We ran HSE12s on As_S in tetragonal Ga2S2Te (I4_1md, no. 109) (1 out of 12) (remark: doubtful) and found that its net spin magnetisation per cell is 0.000 μB and its largest atomic spin magnetic moment is 0.000 μB. We ran HSE06 hybrid DFT on the (001) surface of FeGeO3 clinopyroxene (C2/c) (10.0 Å film) and found that its calculated band gap is 1.8 eV. We ran DFT (PBEsol) on Re_Al (4-fold site) in rhombohedral aluminum carbide (1 out of 28) and found that its ΔE_sub is 3.8 eV. We ran rVV10 on a freestanding sheet of monoclinic MnPt2Se6 (C2/m, no. 12) (layer number N = 1) and found that its electron affinity (EA) is 5.0 eV. When Ru15SSi16 (R3) is calculated with HSE06 hybrid DFT, the calculated largest energy gap near the Fermi level is 0.555 eV and the calculated E_gap (HOMO-LUMO) is 0.000 eV. We ran HSE06 hybrid DFT on rock salt magnesium selenide (remark: doubtful) and found that its me* is 0.28 m_0. When orthorhombic TaTe2Se2 (Pma2, no. 28) is calculated with HSE06 hybrid DFT, the calculated band gap is 0.0 eV. When neutral C_N (site 3 of 4) in monoclinic Hf2Zr5C3N4 (Cm, no. 8) (42-atom supercell, referenced to the pure elements) is calculated with DFT (PBEsol), the E_form is 1.7 eV. When the (10-10) facet of C14 HfFe2 (P6_3/mmc, no. 194) (t_film = 4.2 Å) is calculated with r2SCAN meta-GGA, the density of states within about 0.2 eV of the Fermi energy is 0.909 states/eV per atom, the spin polarization near EF is -28.87 % and the largest atomic spin magnetic moment is 2.934 μB. We ran MACE-MPA-0 (machine-learned potential) on monoclinic K2NaBP2 (C2/m, no. 12) and found that its formation energy from the elements is -0.4 eV atom⁻¹. We ran r2SCAN+D3(BJ) on a freestanding sheet of monoclinic PtSSe (C2/m, no. 12) (3 layers thick) and found that its electron affinity (EA) is 4.8 eV. When tetragonal Sr2Mg5Si3 (P4mm, no. 99) is calculated with r2SCAN meta-GGA, the density of states within about 0.4 eV of the Fermi energy is 0.245 states/eV per atom. We ran HSE06 hybrid DFT on the (101) facet of tetragonal HfZr4C4 (I4/m, no. 87) (t_film = 11.8 Å) and found that its calculated band gap is 0.0 eV. When neutral Mg_Cu in haydeeite (MgH6Cu3O6Cl2) (supercell of 36 atoms) is calculated with HSE06 hybrid DFT (remark: doubtful), the calculated largest energy gap near the Fermi level is 3.699 eV. We ran DFT (PBEsol) on a (010) film of Pt2B (about 8 Å thick, with Au for the outermost Pt) and found that its density of states within about 0.2 eV of the Fermi energy is 0.334 states/eV per atom. We ran optB88-vdW on Ga_Pt (site 1 of 2) in monoclinic SnPt3Se8 (C2/m, no. 12) (1 out of 6) and found that its ΔE_sub is 0.1 eV. When neutral P_Ga (site 4 of 5) in rhombohedral Ga5Al2P7 (R3m, no. 160) (supercell of 42 atoms) is calculated with DFT-LDA, the calculated largest energy gap near the Fermi level is 0.570 eV and the calculated E_gap (HOMO-LUMO) is 0.096 eV. When trigonal Mn2ZnO6 (P-31m, no. 162) is calculated with MS-PBEl, the density of states within about 0.4 eV of the Fermi energy is 0.431 states/eV per atom, the spin polarization near EF is 97.79 % and the largest atomic spin magnetic moment is 2.450 μB. When Sn_Nb in tetragonal Ta4NbW5 (P4/mmm, no. 123) (1 out of 4) is calculated with r2SCAN meta-GGA, the ΔE_sub is 1.6 eV. When the (100) facet of tetragonal Co2PdNi (I-4m2, no. 119) (t_film = 5.4 Å) is calculated with DFT (PBEsol), the WF is 4.9 eV. When the (111) facet of cubic Ca2RuH6 (Fm-3m, no. 225) (t_film = 4.1 Å) is calculated with r2SCAN meta-GGA, the ionization energy is 3.9 eV. We ran r2SCAN+SOC on the (110) facet of cubic MnRhTe (F-43m, no. 216) (t_film = 6.4 Å) and found that its WF is 4.4 eV. When the (100) facet of tetragonal ScNi2P2 (I4/mmm, no. 139) (t_film = 7.4 Å) is calculated with r2SCAN meta-GGA, the ⟨dNN⟩ is 2.277 angstrom, the vertical distance between the film's topmost and bottommost nuclei is 5.878 angstrom and the shortest interatomic contact is 2.151 angstrom. We ran r2SCAN+SOC on the (110) facet of cubic TaW (Fd-3m, no. 227) (t_film = 9.1 Å) and found that its calculated band gap is 0.0 eV.